{"formula": "BeNi2Si", "sg": "P4/mmm", "xc": "DFT (LDA)", "remark": "without LO-TO splitting", "highest zone-center phonon [cm-1]": 469}
{"formula": "Nb-W compound Nb4W5", "sg": "No. 139", "case": "uniaxial strain ε = +3.6% along [110]", "xc": "DFT (PBEsol)", "volume [Å³/atom]": 16.6}
{"formula": "BaNi4InO7", "sg": "F-43m", "case": "spins up-up-down-down", "xc": "DFT (PBEsol)", "remark": "doubtful", "energy relative to the parallel start [meV per Ni atom]": 36.45}
{"formula": "ZnNiN (zinc nickel nitride)", "sg": "No. 123", "xc": "DFT (PBEsol)", "volume [Å³/atom]": 10.8}